DFT results

PBE0 gives a substitutional C impurity at the O site neighboring a substitutional In impurity at the Hf site in monoclinic hafnium oxide (remark: the host may rearrange around C_O–In_Hf(+5); the host may rearrange around C_O(+6); C_O(+6) may not be converged) a binding energy for C_O^•••••• + In_Hf′ → (C_O-In_Hf)^••••• (energy cost of separating the pair) of 1.97 eV.
PBE0 gives Ga on Hf's site next to Ti on Hf's site in HfZrO4 [Pc] (an ordered alloy) a binding energy for Ga_Hf^× + Ti_Hf^× → (Ga_Hf-Ti_Hf)^× (energy cost of separating the pair) of 0.29 eV, a binding energy for Ga_Hf′ + Ti_Hf^× → (Ga_Hf-Ti_Hf)′ (energy cost of separating the pair) of 0.20 eV, a binding energy for Ga_Hf′ + Ti_Hf′ → (Ga_Hf-Ti_Hf)′′ (energy cost of separating the pair) of -0.06 eV and a binding energy for Ga_Hf′ + Ti_Hf′′ → (Ga_Hf-Ti_Hf)′′′ (energy cost of separating the pair) of -0.16 eV.
DFT-HSE06 gives a substitutional Y impurity at the Al site neighboring an Al vacancy in alpha-alumina (remark: the host may rearrange around Y_Al–v_Al(+3); Y_Al–v_Al can rearrange into a lower defect; v_Al(+3) can rearrange into a lower defect; the host may rearrange around v_Al(+3); v_Al can rearrange into a lower defect) a binding energy for Fermi energy at the valence band edge (energy cost of separating the pair) of 0.52 eV.
DFT-r2SCAN gives a substitutional N impurity at the O site neighboring a Zn antisite on the Ga site in monoclinic InGaZnO4 (IGZO) [P2/m] (an ordered alloy) (remark: N_O–Zn_Ga(+3) may not be converged; N_O(+4) may not be converged) a binding energy for N_O^•••• + Zn_Ga′ → (N_O-Zn_Ga)^••• (energy cost of separating the pair) of 1.72 eV.
DFT-r2SCAN predicts that a substitutional As impurity at the Si site neighboring a Si vacancy in α-quartz silica [P3221] (remark: As_Si–v_Si(-3) may not be converged; the host may rearrange around v_Si(-2)) has a binding energy for As_Si′ + V_Si′′ → (As_Si-V_Si)′′′ (energy cost of separating the pair) of 2.19 eV.
DFT-HSE06 predicts that N on O's site next to interstitial Ga in beta-Ga2O3 [C2/m] (remark: N_O–Ga_i(+4) may not be converged) has a binding energy for Fermi level at the host's own trapped hole's level (energy cost of separating the pair) of -3.04 eV.
DFT-HSE06 gives a substitutional As impurity at the N site neighboring a substitutional Li impurity at the Ga site in wurtzite gallium nitride (remark: As_N–Li_Ga can rearrange into a lower defect) a binding energy for Fermi energy at mid-gap (energy cost of separating the pair) of 1.04 eV, a binding energy for Fermi energy at the conduction band edge (energy cost of separating the pair) of 0.49 eV and a binding energy for neutral pair from neutral constituents (energy cost of separating the pair) of 2.20 eV.
DFT-HSE06 predicts that a substitutional Al impurity at the Zr site neighboring a substitutional C impurity at the O site in monoclinic zirconia has a binding energy for Fermi energy at mid-gap (energy cost of separating the pair) of 3.19 eV, a binding energy for Fermi energy at the conduction band edge (energy cost of separating the pair) of -0.33 eV and a binding energy for neutral pair from neutral constituents (energy cost of separating the pair) of 3.41 eV.